We ran r²SCAN+rVV10 on diamond(100)-(2×1), with one H on each dimer atom, after replacing 11.9 H per nm² by F (1.01 nm² cell) (remark: this method missed its lab check on level shifts) and found that its vacuum-level shift ΔE_vac from the unmodified surface, with the slab-interior potential as reference is 3.30 eV.
When orthorhombic antipolar ZrO2 (space group No. 61, Pbca) containing magnesium on 3.12% and molybdenum on 3.12% of its cation sites (zero pressure, one Zr30MgMoO64 SQS) is calculated with HSE06 on r²SCAN+rVV10 geometries (remark: not checked against measurements), the calculated band gap (counting any defect levels) is 3.19 eV.
We ran harmonic transition-state theory on optB88-vdW//rev-vdW-DF2 on cyclo[C(CH2O)CHCHCHCH]* + O* → cyclo[C(CHO)CHCHCHCH]* + OH* on Rh(100) (remark: the same calculation in rev-vdW-DF2 missed its lab check on barriers) and found that its log10 of the forward rate coefficient in s⁻¹ per surface site at 200 °C, for unit coverages of the reactants is 1.0, its log10 of the forward rate coefficient in s⁻¹ per surface site at 300 °C, for unit coverages of the reactants is 3.1, its log10 of the forward rate coefficient in s⁻¹ per surface site at 400 °C, for unit coverages of the reactants is 4.6 and its base-10 logarithm of the per-site reverse rate constant in s⁻¹ at 300 °C and unit coverages is 0.6.
We ran hybrid DFT (HSE06) on the N_O–Hf_Al pair in corundum (Al2O3) (charge -1, spin 1/2, about C1 symmetry, nucleus: O with 3 Al at 1.79 to 1.99 Å and 1 Hf at 2.08 Å, 2.08 Å from the atom with the most spin) and found that its smallest-magnitude principal value of the ¹⁷O hyperfine tensor is 7.63 MHz, its ¹⁷O HFC principal value A_ii (second largest in magnitude) is 8.83 MHz, its largest-magnitude principal value of the ¹⁷O hyperfine tensor is -9.02 MHz and its A_iso^core(¹⁷O) is 2.90 MHz.
When Sn_C in 3C-SiC [F-43m, No. 216] (charge state +3, 3 unpaired electrons) is calculated with HSE06 (partly with r²SCAN force constants) + T-matrix (remark: not checked against measurements; the defect's scattering is probably a little low; a charged defect's resonance can depend on the cell's size; leaves out scattering by the defect's spin or reorientation; from a small supercell, whose images affect the defect strongly), the lowest resonant phonon-scattering frequency, sharp or broad, from the scattering phase shifts is 3.1 THz.
We ran HSE06 on r²SCAN geometries on an In atom (with a share of the trapped electrons; neighbours O at 2.09, 2.13, 2.20 and 2.20 Å; nearest metal In at 2.88 Å; 2.76 Å from the defect) at interstitial H (charge -1; as a hydroxyl; nearest metals In at 2.7 Å, In at 2.8 Å, In at 2.8 Å, In at 3.0 Å and In at 3.0 Å) in amorphous In-Ga-Zn oxide (In:Ga:Zn = 10:1:1) (remark: such values missed their lab check, which had only other elements; a learned potential made the glass; metals trap two of the electrons, and in HSE06 such forms are almost never as stable as charge +1; includes a lasting rearrangement of the glass) and found that its C_Q (e²qQ/h) of ¹¹⁵In is 230 MHz and its asymmetry parameter of the nuclear quadrupole interaction is 0.77.
When an extra W atom in organosilicate glass (SiCOH) with CH2 as a quarter of its bridges (mean over cells' lowest sites) is calculated with r²SCAN+rVV10 on r²SCAN geometries (remark: not checked against measurements; the glass is a bond-switching model; inside a band), the ε(3+/2+) − E_v is -0.54 eV.
We ran rev-vdW-DF2 on Mo(CO)6 on the Mo/Si-terminated (110) surface of tetragonal MoSi2 (remark: this method missed its lab check) and found that its adsorption energy E_ads (negative = bound) is -1.15 eV and its energy of formation from Mo(s), CH4(g), H2O(g) and H2(g) is 10.28 eV.
When a single manganese solute atom on a substitutional site 0.3 Å below the (10-11) surface of ruthenium is calculated with rev-vdW-DF2, the vertical offset of Mn above the highest atoms of the clean substrate is -0.29 Å, the Mn off-centering distance is 0.03 Å, the distance between Mn and the closest Ru atom is 2.61 Å, the Bader net atomic charge Q(Mn) is 0.50 e, the change in the slab's magnetic moment is 2.4 μ_B and the maximal displacement magnitude among host atoms is 0.04 Å.
When Al(CH3CH(CH2)CH3)2(Me-amd) adsorbed on Al-terminated Ni2Al3(10-11) (Me-amd: N,N'-dimethylacetamidinate) is calculated with rev-vdW-DF2, the change in zero-point energy upon adsorption is 0.02 eV, the total net Bader charge summed over the adsorbate atoms is -1.71 e, the adsorption-induced work function change at a coverage of one adsorbate per 1.93 nm² is -0.19 eV and the highest harmonic vibrational frequency of the adsorbate is 3013 cm^-1.
When a Zn atom (bonded to 4 O; 3.75 Å from the defect) at an O vacancy (charge +2; the missing O was bonded to 4 Zn; nearest metals Zn at 2.2 Å, Zn at 2.2 Å, Zn at 2.3 Å, Zn at 2.6 Å and In at 2.9 Å) in a-InZnO (In:Zn = 1:5) is calculated with DFT (r2SCAN) (remark: such values missed their lab check; a learned potential made the glass), the ⁶⁷Zn quadrupolar coupling constant C_Q is 18.6 MHz and the asymmetry parameter of the nuclear quadrupole interaction is 0.34.
When the Te primary knock-on atom (PKA) in Sb2Te3 (tetradymite structure, PKA bonded to 3 Sb, 140-atom supercell at 0 K, r2SCAN+rVV10 lattice, recoil about 3° off a bond axis, pointing away from that neighbour, 86° from the nearest bond direction, 122° from the c axis, impact parameter 1.2 Å with the Te atom 3.7 Å ahead, single trajectory at 11.9 eV recoil energy) is calculated with r²SCAN molecular dynamics, the E_kin of the PKA at 7.85 fs is 11.73 eV, the E_kin of the PKA at 10.52 fs is 11.61 eV, the E_kin of the PKA at 15.9 fs is 11.31 eV, the E_kin of the PKA at 24.13 fs is 10.70 eV, the E_kin of the PKA at 35.54 fs is 9.46 eV and the E_kin of the PKA at 51.55 fs is 5.75 eV.
We ran DFT (r2SCAN) on CrSi2 [P6222] (C40 structure, in tension along [10-10], other stresses relaxed) and found that its energy relative to the unstrained structure at 1% tensile strain is 1.5 meV per atom, its energy relative to the unstrained structure at 2.5% tensile strain is 8.7 meV per atom, its energy relative to the unstrained structure at 5% tensile strain is 31.8 meV per atom, its energy relative to the unstrained structure at 7.5% tensile strain is 65.2 meV per atom, its energy relative to the unstrained structure at 10% tensile strain is 105.8 meV per atom and its energy relative to the unstrained structure at 12.5% tensile strain is 150.7 meV per atom.
When the aqueous cleavage of the Si-N bond of Si(NHSiH3)(NH2)2-NHSiH3 (a cluster model of silicon nitride) by H2PO4⁻ (3 further explicit waters, etchant at 1 mol/L, associative path) is calculated with LC-ωPBE-D3(BJ)/SMD//B3LYP-D4 (remark: this method missed its lab check), the G(reactant complex) − G(separated reactants) at 25 °C is 5.3 kJ mol⁻¹, the free energy of the Si–O bond-forming transition state TS1 relative to the isolated reactants at 25 °C is 26.7 kJ mol⁻¹, the Gibbs free energy of the first intermediate (adduct) relative to the separated reactants at 25 °C is -30.4 kJ mol⁻¹, the Gibbs energy ΔG of transition state 2 (transfer of hydrogen) relative to the infinitely separated reactants at 25 °C is -15.2 kJ mol⁻¹, the ΔG of the second intermediate vs. separated reactants (adduct, 25 °C) is -11.9 kJ mol⁻¹ and the relative Gibbs energy of intermediate 3 (adduct, 25 °C, separated reactants = 0) is -10.9 kJ mol⁻¹.
When a Pd adatom on Au(100) is calculated with transition-state theory on r²SCAN+rVV10 (remark: this method missed its lab check on barriers; the prefactor is assumed, and may be tenfold off), the rate per path of the adatom exchange mechanism with a surface-layer atom at 25 °C is 1.8e+06 s⁻¹, the rate per path of the adatom exchange mechanism with a surface-layer atom at 100 °C is 3.2e+07 s⁻¹, the rate per path of the adatom exchange mechanism with a surface-layer atom at 250 °C is 8.7e+08 s⁻¹ and the rate per path of the adatom exchange mechanism with a surface-layer atom at 400 °C is 5.4e+09 s⁻¹.
We ran hybrid DFT (HSE06) on aluminum vacancy near the interface of (0001)-oriented Al0.25Ga0.75N with Al2O3 (0.8 Å into the Al0.25Ga0.75N from interface 1, the Ga face, (0001), of Al0.25Ga0.75N against Al2O3, at a site bonded to 3 N + 1 O, Fermi level at the VBM of Al0.25Ga0.75N, against fcc Al) (remark: one site in one model; a broken-symmetry spin state; a hybrid's energy for a metal is a doubtful reference; not checked against measurements) and found that its E_form(q = 0) is 9.53 eV.
We ran r²SCAN+rVV10 on monoclinic (P21/c) HfO2 with Si on 3.12% of the cation sites and Ce on 3.12% of the cation sites (stress-free, one quasi-random Hf30SiCeO64 cell) and found that its mean static relative permittivity at constant strain is 17.7, its minimum principal value of the static relative permittivity tensor at fixed strain is 15.0, its ε_2^S (static, ε_1^S ≤ ε_2^S ≤ ε_3^S, principal values) is 17.9 and its largest principal static relative permittivity ε^S is 20.3.
We ran r²SCAN molecular dynamics on the recoil ejection of Al from the surface of initially clean Al(111) with 4.8 O atoms added per nm² (outward kick perpendicular to the surface on the Al atom (8 Al-Al plus 2 Al-O surface bonds, 0.70 Å below the top atom), 0.83 nm² supercell at 0 K, one trajectory after 6.754 eV recoil) and found that its normal kinetic energy of the Al atom at 66.42 fs is 1.53 eV, its normal kinetic energy of the Al atom at 83.76 fs is 0.93 eV, its normal kinetic energy of the Al atom at 104.76 fs is 0.62 eV and its normal kinetic energy of the Al atom at 128.76 fs is 0.46 eV.
We ran one-shot HSE06 on r²SCAN+rVV10 orbitals and geometries on free-standing wz-GaN(10-10) (bulk space group P6_3mc, thickness of 6 cation layers) (2×1 lateral cell (33 Å²), no adsorbates, 1 substitutional Sc at Ga sites, dopants in cation layer 1 from the surface) (remark: not checked against measurements; the k-mesh can miss a band edge) and found that its dopant-side surface ionization potential is 4.79 eV, its ionisation energy of the far face is 6.51 eV, its electron affinity of the surface near the dopants is 2.02 eV, its electron affinity (E_vac − E_C), far face is 3.74 eV and its calculated band gap (counting any surface states) is 2.77 eV.
When La:HfO2 in the antipolar Pbca phase with 6.25% cation-site substitution and compensating vacancies on 1.56% of the O sublattice, dopants filling adjacent polar-phase (010) cation planes in turn (variable-cell relaxation to zero stress, Hf30La2O63 supercell) is calculated with r²SCAN+rVV10, the mean Bader net atomic charge on lanthanum is 2.14 e, the mean Bader net atomic charge on hafnium is 2.72 e and the mean Bader net atomic charge on oxygen is -1.36 e.
When aqueous [Mg(C6H5O7)(OH)(H2O)2]²⁻ (octahedral, singlet, ligand bound by 1 alcohol OH and 2 carboxyl O, protonated at coordinated alcohol O; ligand, in any protonation state: citrate) is calculated with B3LYP-D4/C-PCM with no outer waters, the O–H bond length for the most positively charged H is 0.970 Å, the vibrational ZPE is 467.3 kJ mol⁻¹ and the ligancy of Mg is 6.
We ran DFT (r2SCAN) on an O atom (bonded to 4 In; 2.99 Å from the defect) (the higher in coupling of 2 such) at an O vacancy with one H 2.8 Å away (charge -1; as H on metal; the missing O was bonded to 2 In and 1 Zn; the metals nearest to the vacant site are In at 1.8 Å, Zn at 1.9 Å, In at 2.5 Å, Zn at 2.7 Å and In at 3.6 Å) in a-InZnO (In:Zn = 5:1) (remark: such values missed their lab check; a learned potential made the glass; it may ionize in a larger cell; metals trap two of the electrons, and in HSE06 such forms are almost never as stable as charge +1) and found that its C_Q (e²qQ/h) of ¹⁷O is 2.28 MHz and its asymmetry parameter of the nuclear quadrupole interaction is 0.87.
We ran LDA on r²SCAN+rVV10 geometries on a parallel-plate capacitor of wurtzite-type Al0.67Sc0.33N(0001) with both Pt(111) plates grounded (8 cation planes, ordered alloy, rarer cation in zigzag chains, fcc Pt strained to fit, abrupt single-domain slab, top electrode terminated by an Ru plane in place of its first Pt plane, P pointing toward the top interface) (remark: not checked against measurements) and found that its out-of-plane internal field E_int in the film (positive if parallel to the polarization) is 0.0 MV/cm.
When the gas-phase formation of V(C2H5)Cl3 and Zn(C2H5)Cl from VCl4 and Zn(C2H5)2 via ligand exchange is calculated with PBE0-D3(BJ)//ωB97X-D3(BJ) (remark: not checked against measurements), the H(products) − H(reactants) at 298 K is -56.1 kJ mol⁻¹.